First-principles data

At the optB86b-vdW level, H2POI3 (#8) shows a magnetic moment per atom of 0.0 μB per atom. At the PBE level, Y2MnTe4 (Fd-3m) shows a magnetic moment per atom of 0.0 μB per atom. According to r²SCAN+rVV10, Bi2CdSr (#139) has a magnetic moment per atom of 0.0 μB per atom. According to r²SCAN, CsCaSb (P4/nmm) has a magnetic moment per atom of 0.0 μB per atom. At the r²SCAN level, Tl4TbTe5 (R-3m) (remark: 4f moments left out) shows a magnetic moment per atom of 0.0 μB per atom. According to r²SCAN, CsNiO2 (C2/c) (remark: the magnetic order is undecided) has a magnetic moment per atom of 0.2 μB per atom. At the r²SCAN+rVV10 level, CdMg4CaN4 (#164) shows a magnetic moment per atom of 0.0 μB per atom. According to r²SCANh, Fr2GeH6 (#225) has a magnetic moment per atom of 0.0 μB per atom. According to r²SCAN+rVV10, SnIrGd (#189) (remark: the magnetic order is undecided) has a magnetic moment per atom of 2.4 μB per atom. According to PBEsol, KCrPO4 (C2/c) has a magnetic moment per atom of 0.0 μB per atom. At the r²SCAN+rVV10 level, FeNbTe3 (P21/m) shows a magnetic moment per atom of 0.0 μB per atom. At the r²SCAN level, CaCr2S4 (Fd-3m) shows a magnetic moment per atom of 0.9 μB per atom. According to PBE, B7O9F3 (#5) has a magnetic moment per atom of 0.0 μB per atom. According to rev-vdW-DF2, Pd3S4Cl2 (#12) has a magnetic moment per atom of 0.0 μB per atom. At the r²SCAN level, Fe4ThAs2 (#136) shows a magnetic moment per atom of 1.4 μB per atom. At the r²SCAN level, vanadium pentoxide (#199) shows a magnetic moment per atom of 0.0 μB per atom.